Crystal & Functional & Remark & Result \\
\hline
Mg$_{2}$GeO$_{4}$(110) (Fd$\bar{3}$m) grown on BiScO$_{3}$(010) (Cc) & r²SCAN+rVV10 & - & separation work 2.86 J/m^2; closest atomic contact across the interface 1.77 angstrom \\
MgBr$_{2}$(0001) (P$\bar{3}$m1) grown on Ge(111) (Fd$\bar{3}$m) & r²SCAN+rVV10 & - & separation work 0.311 J/m^2; closest atomic contact across the interface 3.76 angstrom; interfacial dipole shift -0.326 eV \\
P63/mmc Mg(0001) on Im-3m Li(110) & r²SCAN+rVV10 & - & separation work 1.18 J/m^2; closest atomic contact across the interface 2.79 angstrom; Φ(Mg) − Φ(Li) 0.598 eV \\
PtTi on a-HfO$_{2}$ & r2SCAN & a learned potential made the glass; this method failed a lab check: effective work function on HfO₂ & effective work function 3.77 eV \\